| compound | case | method | remark | nuclear quadrupole coupling constant C_Q of ¹⁷O [MHz] |
|---|---|---|---|---|
| a-InGaZnO₄ at a low density of 5.53 g/cm³ | O atom (bonded to 1 In and 2 Ga at 1.83 to 2.14 Å), defect-free, quenched sample 5 | r2SCAN with semicore states | such values missed their lab check; a learned potential made the glass | 5.32 |